First-principles data

WC run on Cd3In (space group Pm-3m), +2.4% biaxial strain in the (001) plane finished: lowest optical-branch frequency at the BZ center (negative for an imaginary mode) = 54.75 cm^-1
PET-OMAD-S (machine-learned potential) run on Pt4AgPdGe2 (space group Cm) finished: lowest optical-branch frequency at the BZ center (negative for an imaginary mode) = 44.12 cm^-1